DFT results

tetragonal Sr₂MnZn₃Ge₄ in P-4m2
functional: r2SCAN
magnetic moment: 0.00 μB/atom

monoclinic Zr₄MnNiP₂ in Pm
functional: r2SCAN
magnetic moment: 0.00 μB/atom